Simulation summary

CoP2W (No. 194) by PBEsol -> volume 12.8 Å³ per atom
TaAsO5 (P4/n), (100) surface, 10.0 Å film by r²SCAN -> electron affinity 5.17 eV